{"compound": "CrAu5", "space_group": "Cmmm", "system": "-2.25% biaxial strain in the (001) plane, other dimensions held", "method": "HSEsol", "DOS within ~0.4 eV of E_F [states/eV per atom]": 0.204, "maximum spin magnetic moment on a single atom [μ_B]": 4.019, "elastic strain energy [meV/atom]": 18.93, "average in-plane stress (tensile positive) [GPa]": -8.541}
{"compound": "Pt5In", "space_group": "P-62m", "method": "DFT-r2SCAN", "remark": "without LO-TO splitting", "highest-frequency Γ mode without LO–TO splitting [cm-1]": 175}
{"compound": "Ga₅AlPAs₅", "space_group": "P3m1", "method": "DFT-r2SCAN", "minimum optical phonon frequency ω_min at the Γ point (imaginary modes negative) [cm-1]": 40.47, "orientation-averaged phonon thermal conductivity at 300 K [W m-1 K-1]": 33.90, "lattice thermal conductivity perpendicular to the c axis at 300 K [W m-1 K-1]": 38.41, "isotopically pure lattice thermal conductivity κ_pure at 300 K, averaged over x, y and z [W m-1 K-1]": 34.57}
{"compound": "MgGeO₃ (magnesium metagermanate)", "space_group": "R32", "method": "G0W0+BSE", "index of refraction n at a wavelength of 589 nm accounting for electron-hole attraction": 1.841, "observed": "MgGeO3 (phase not stated): refractive index 1.755 (at 589 nm, middle principal value)"}
{"compound": "Sc₂O₂IBr", "space_group": "C2/m", "method": "r2SCANh", "remark": "doubtful: it includes the strain energy of another functional's geometry", "mixing energy relative to ScOI and ScOBr in the C2/m structure [meV/atom]": 12.84}
{"compound": "NaSr₂RbCl₆", "space_group": "R3", "method": "DFT-r2SCAN", "E_f [eV/atom]": -2.54}
{"compound": "In₃Ga₂P₂Sb₃", "space_group": "R3m", "method": "DFT-PBEsol", "E_f [eV/atom]": -0.07}
{"compound": "ZnCdAlGa₃O₈", "space_group": "P1̄", "method": "DFT-HSE06", "Al–neighbour distance averaged over the 4 closest atoms [Å]": 1.929}
{"compound": "MgInCu₄", "space_group": "F4̄3m", "method": "DFT (LDA)", "volume per atom [Å³/atom]": 13.4}
{"compound": "InGa₂AlAs₄", "space_group": "Pmm2", "system": "ε_biax = +1.6% in the (001) plane", "method": "DFT-PBEsol", "remark": "without LO-TO splitting", "highest-frequency Γ mode without LO–TO splitting [cm-1]": 354}
{"compound": "HgCd2STe2", "space_group": "C2", "method": "PET-OMat-S (machine-learned potential)", "E_f [eV/atom]": -0.31}
{"compound": "KMg₄PAs₂", "space_group": "P4/mmm", "method": "DFT-PBEsol", "remark": "doubtful", "average electron effective mass [mₑ]": 0.39}